1. gas-phase reaction CH3C(CH2)OH → CH3CCH + H2O: rev-vdW-DF2//PBE0-D3(BJ) (remark: not checked against measurements) enthalpy of reaction at 298 K 131.1 kJ mol⁻¹